Calculated properties

crystal; symmetry; case; theory; remark; result; experimental value
MoO2; Pa-3; -; LAK; doubtful: it includes the strain energy of another functional's geometry; ΔHf -2.09 eV atom⁻¹; MoO2 (P21/c): formation enthalpy -588 kJ/mol (298 K)
TbMnSb2; P4/nmm; +1.2% biaxial strain in the (001) plane; r²SCAN; -; "density of states within about 0.2 eV of the Fermi energy 1.005 states/eV per atom; spin polarization ratio near the Fermi energy -44.60 %; largest on-site spin moment 5.954 Bohr magnetons; average in-plane stress (tensile positive) 1.585 GPa"; -
ordered Sr₀.₂₅Ca₀.₇₅Mg; P4/mmm; -; PET-OMat-S (machine-learned potential); -; lowest optical-branch frequency at the BZ center (negative for an imaginary mode) 49.90 cm-1; -
FeCo₅Al₄; P4/mmm; at 5 GPa; PBEsol; -; "reflectivity R(λ = 589 nm) 56.43 %; real refractive index (193 nm) 2.108; 193 nm extinction coefficient 2.077"; -
Lu6Al2O; Fm-3m; -; MACE-MPA-0 (machine-learned potential); -; bulk modulus B0 72 GPa; -
LiN₃; R3̄m; -; PBEsol; -; "a-axis length 3.244 Å; lattice constant c 14.29 Å; ρ 1.873 g/cm³; average nearest-neighbor distance ⟨dNN⟩ 1.442 Å; minimum first-shell coordination distance d_min of Li 2.224 Å; longest Li–neighbour distance in the first coordination sphere 2.224 Å"; LiN3 (C2/m): density 1.83 g/cm³ (298 K)
Lu₂ZnSi₂; Immm; -; r²SCAN; -; density of states within about 0.2 eV of the Fermi energy 0.543 states/eV per atom; -
LaYTa₂O₈; I4̄; -; r²SCAN; doubtful; mh* (harmonic average over directions) 1.984 mₑ; -
PtNi₇; P6̄m2; +0.5% uniaxial strain along [11-20]; PBEsol; -; volume 11.1 Å³ per atom; -
Co₁₂Ag₃Pd; P6̄m2; on the lattice of Co12Cu3Pd; LDA; -; "density of states within about 0.4 eV of the Fermi energy 1.105 states/eV per atom; spin polarization ratio near the Fermi energy -21.47 %; largest on-site spin moment 1.470 Bohr magnetons"; -
Cr2CN; Ama2; -; PBEsol+DMFT; -; "largest local d moment surviving at long times in the paramagnet 0.224 Bohr magnetons; largest instantaneous d-shell magnetic moment 1.882 Bohr magnetons; mass enhancement m*/m 1.352"; -
LN-type ZnSnO₃; -; +1.5% biaxial strain in the (11-20) plane; HSE06; -; CBM effective mass 0.23 mₑ; -
Sc₃PtAu₂; P4/mmm; -; LDA; -; ΔHf -0.97 eV atom⁻¹; -
Sb₇O₅F₁₁; C2; -; PBEsol; -; volume 14.6 Å³ per atom; -
thiourea (CH₄N₂S) phase VI; Pnma; at 2 GPa; r2SCAN+D3(BJ); -; volume 9.3 Å³ per atom; -
ordered Sn₀.₅Ge₀.₅O; Pc; -; DD-RSH-CAM; -; computed bandgap 2.75 eV; -
Cd4Mg3ZnS2Te6; Cm; +3% shear strain between [010] and [100]; r²SCAN; -; "mh* (harmonic average over directions) 0.377 mₑ; energy difference ΔE with respect to the unstrained lattice 1.124 meV per atom; shear component of the stress tensor 0.387 GPa"; -
LaMnNP; P4/nmm; -1.5% biaxial strain in the (001) plane; LDA; doubtful; "magnetocrystalline anisotropy energy (positive for an easy axis) 0.008 meV per atom; magnetocrystalline anisotropy energy density (positive for an easy axis) 0.097 MJ/m³; mL (most magnetic element) -0.001 Bohr magnetons; energy difference ΔE with respect to the unstrained lattice 7.181 meV per atom; average in-plane stress (tensile positive) -5.533 GPa"; -
MgSiO₃; P2₁/c; +3% biaxial strain in the (100) plane, other dimensions held; EV93; -; CBM effective mass 0.45 mₑ; -
LiTaF₆; P4₂/mcm; -; HSE06; -; θD from elastic constants 173.5 K; -
TaW₂BC; Pmc2₁; -; PBEsol; -; θD from elastic constants 398.6 K; -
Mn₃Co₄Sn₂; P3̄m1; -; r²SCAN; -; "density of states within about 0.2 eV of the Fermi energy 0.515 states/eV per atom; spin polarization ratio near the Fermi energy -15.42 %; largest on-site spin moment 3.306 Bohr magnetons"; -
TaNb₃As₄Se₄; C2; at 5 GPa; HSE06; -; computed bandgap 0.00 eV; -
Pb₂CdI₆; P3̄1m; -; TASK; -; computed bandgap 3.33 eV; -